DFT results

Formula  System  Theory  Smallest Sb-Sb separation within the cluster [angstrom]  Closest contact with a surface Ni atom [angstrom]  sum of the Bader charges of the cluster atoms [e]  net Hirshfeld spin moment of the cluster [μ_B]  E_adh, frozen free-cluster reference (positive = bound) [eV]
antimony cluster (n = 3) on a bare NiAl(110) substrate  most stable isomer not lying flat on the surface  r2SCAN+rVV10  2.76  2.57  -0.54  0.0  5.51